DFT results

According to DD-PBE0 on HSE06 geometries, the (Cu<sub>i</sub>–Lu<sub>Hf</sub>) defect complex in monoclinic HfO<sub>2</sub> (charge +1, spin 1/2, about C1 symmetry, nucleus: Hf with 7 O at 2.05 to 2.24 Å and 1 Cu at 2.55 Å, 2.55 Å from the atom with the most spin) (remark: hardly checked against measurements for such a metal; the isotropic part lacks core polarization) has an A<sub>iso</sub>(¹⁷⁷Hf) of -5.68 MHz and a ¹⁷⁷Hf anisotropic hyperfine parameter b (A∥ = a + 2b) of -0.30 MHz.